Nowotny–Juza LiCdP was studied in r2SCAN+rVV10, where its net spin moment equals 0.00 Bohr magnetons per atom.
L12 Ni3Pd (space group Pm-3m) was studied in r2SCAN, where its ρ equals 9.99 g/cm3, its decomposition energy ΔEd (compound minus competing phases) equals 44 meV atom⁻¹, its cohesive energy (E_coh) equals 4.48 eV/atom and its total DOS at the Fermi energy equals 1.24 per eV per atom.
RbMnO2 (space group P21/m) was studied in r2SCAN+U+rVV10, where its volume equals 15.3 Å3/atom.
Within r2SCAN+rVV10, Zn2Al2S5 (space group R-3m) is found to have a bulk modulus of 47 GPa.
Within r2SCAN, Zr6FeSb (space group P42/mnm) is found to have a ρ of 7.09 g/cm3, a cohesive energy (E_coh) of 5.36 eV/atom and a total DOS at the Fermi energy of 0.764 per eV per atom.
LiAgSe (space group P-43m) was studied in r2SCAN, where its decomposition energy ΔEd (compound minus competing phases) equals 20 meV atom⁻¹.
Within PBE, CsSnCl3 (space group P63mc) is found to have a ρ of 2.93 g/cm3, a decomposition energy ΔEd (compound minus competing phases) of 37 meV atom⁻¹ and a cohesive energy (E_coh) of 3.10 eV/atom. Measurements on CsSnCl3 (monoclinic, P21/c) find a density of 3.45 g/cm³ (single crystal, directly measured density).
Within r2SCAN, NpCuPO (space group P4/nmm) is found to have a ρ of 9.72 g/cm3, a decomposition energy ΔEd (compound minus competing phases) of -30 meV atom⁻¹, a cohesive energy (E_coh) of 5.52 eV/atom and a total DOS at the Fermi energy of 0.05 per eV per atom.
Within r2SCAN, CoNi5Ga (space group Cm) is found to have a volume of 10.9 Å3/atom.
stillwellite-type LaSiBO5 (space group P31) was studied in the Bethe-Salpeter equation (on r2SCAN's bands), where its Eb^BSE (lowest singlet exciton) equals 1.200 eV, its energy of the first bright exciton relative to the lowest singlet exciton equals 307 meV, its energy of the first non-dark singlet exciton relative to the lowest singlet equals 0.000 meV, its first bright exciton's total oscillator strength equals 0.17 per nm³, its oscillator strength f of the lowest-energy bright exciton, maximized over light polarization equals 0.2 per nm³ and its singlet–triplet exchange splitting of the lowest exciton equals 8.2 meV.
Within r2SCAN, Li2TiGe2O7 (space group C2/c) is found to have a ρ of 4.16 g/cm3 and a cohesive energy (E_coh) of 5.26 eV/atom.
Within r2SCAN+rVV10, MgSiAsP (space group Pmc21) is found to have a formation energy per atom of -0.43 eV/atom.